Calculated properties

Crystal, Space group, System, Theory, Remark, Result
Rb3AsO4, Pnma, "(100) surface, ending in O over 2 Rb", DFT-r2SCAN, -, outward displacement of the outermost O atoms relative to the slab centre -0.14 Å
tetragonal Ga2 Si1 Te1 (110) surface, I-42d, "top layer Ga, then SiTe, from the bulk band edges", r²SCAN+rVV10, -, electron affinity χ 3.9 eV
orthorhombic Ba1 Cu1 Te3 Y1, Cmcm, potassium on the barium site, DFT-HSE06, -, (-/0) defect level above the top of the valence band 0.02 eV; (-/0) defect level below the bottom of the conduction band 1.14 eV
tetragonal B1 La1 Mn2 Si2 (001) surface, P4/mmm, "top layer a half layer of La, then Si", DFT-r2SCAN, -, surface energy 1.4 J/m²
AsS2, P21, "Se on S's site, site 2a at 0.4 0.82 0.25, in the growth that favours it most", r²SCAN+rVV10 with HSE06 band edges, -, energy of formation for net charge +2 with the electron chemical potential at the VBM 0.37 eV; energy of formation for net charge 0 with the electron chemical potential at the VBM 0.04 eV; energy of formation for net charge -1 with the electron chemical potential at the VBM 2.01 eV; energy of formation for net charge -2 with the electron chemical potential at the VBM 3.68 eV
tetragonal Al1 Ba1 Ga1 Te4, P4/nbm, "tellurium-on-aluminum antisite defect, in the growth regime where the defect forms most readily", r²SCAN+rVV10 with HSE06 band edges, -, energy of formation for net charge +3 with the electron chemical potential at the VBM 1.23 eV; energy of formation for net charge +1 with the electron chemical potential at the VBM 0.52 eV; energy of formation for net charge -1 with the electron chemical potential at the VBM 2.94 eV
orthorhombic strontium hexafluorozirconate, Cmme, native zirconium interstitial, r²SCAN with HSE06 band edges, further charges may be stable, unpaired electron number in the q = +4 state 0.00; unpaired electron number in the q = +3 state 1; unpaired electron number in the q = +2 state 0.00; unpaired electron number in the q = +1 state 1; unpaired electron number in the q = 0 state 2
CaSc2O4, Fd-3m, Cl on O's site, r²SCAN with HSE06 band edges, further charges may be stable, unpaired electron number in the q = +1 state 0.00; unpaired electron number in the q = 0 state 1
Pt5Se4, P21/c, "(10-1) surface, ending in Se over Pt, Se and Pt", DFT-r2SCAN, -, outward displacement of the outermost Se atoms relative to the slab centre -0.10 Å
monoclinic As3 P1 Si2 Zn2, C2, vacant silicon site, r²SCAN with HSE06 band edges, -, "zero-phonon line (ZPL) for hole capture at q = -2 1.00 eV; lattice relaxation energy for hole capture by the -2 charge state 0.16 eV; ⟨ħω⟩ (h⁺ capture, initial q = -2) 18 meV; lower bound to the Huang-Rhys S factor for hole capture at a centre in charge state -2 8.9; classical hole capture barrier from the configuration coordinate diagram (initial charge -2) 1.08 eV; emission peak energy for radiative hole capture in charge state -2 0.84 eV"
2-manganese tetraphosphide, P-1, "sulfur on the phosphorus site, atomic position 2i: 0.24, 0.83, 0.12", r²SCAN with HSE06 band edges, -, "zero-phonon line (ZPL) for hole capture at q = 0 0.88 eV; lattice relaxation energy for hole capture by the 0 charge state 0.36 eV; ⟨ħω⟩ (h⁺ capture, initial q = 0) 37 meV; lower bound to the Huang-Rhys S factor for hole capture at a centre in charge state 0 9.7; classical hole capture barrier from the configuration coordinate diagram (initial charge 0) 0.18 eV; emission peak energy for radiative hole capture in charge state 0 0.52 eV"
monoclinic B1 O8 P1 Pb4, P21/c, self-localized electron, DFT-r2SCAN, -, energy gain upon self-trapping 0.60 eV; level position below the CBM 2.06 eV; energy cost of the lattice distortion 1.46 eV; migration barrier 0.35 eV